Simulation summary

When the (321) surface of La4Te3 (I-43d) is calculated with DFT-r2SCAN, the surface energy σ is 0.79 J/m^2. We ran DFT-r2SCAN on the (001) surface of GaAlP2 (P-4m2) and found that its surface energy σ is 1.21 J/m^2. When the (100) surface of NaSbI4 (P2/c) is calculated with r²SCAN+rVV10, the surface energy σ is 0.09 J/m^2. When the (111) surface of niobium iron antimonide (F-43m) (treated as non-magnetic) is calculated with DFT-r2SCAN (remark: may be polar), the surface energy σ is 2.06 J/m^2. When the (10-11) surface of Zr4CuAl (P-6m2) is calculated with DFT-r2SCAN, the surface energy σ is 1.78 J/m^2. When the (0001) surface of TiNb3S6 (P6322) is calculated with DFT-r2SCAN, the surface energy σ is 0.98 J/m^2. When the (310) surface of Ca3MgSe4 (Pm-3m) is calculated with r²SCAN+rVV10, the surface energy σ is 0.68 J/m^2. We ran r²SCAN+rVV10 on the (101) surface of La4Co (I41/amd) (treated as non-magnetic) and found that its surface energy σ is 0.79 J/m^2. When the (110) surface of AgCuHgGeTe4 (I-4) is calculated with DFT-r2SCAN, the surface energy σ is 0.35 J/m^2. We ran DFT-r2SCAN on the (121) surface of ScFe4Si2 (Pnnm) and found that its surface energy σ is 2.16 J/m^2. When the (110) surface of TaZnAl (Cmcm) is calculated with DFT-r2SCAN, the surface energy σ is 2.31 J/m^2. When the (131) surface of BaLu2O4 (Cmcm) is calculated with DFT-r2SCAN, the surface energy σ is 0.98 J/m^2.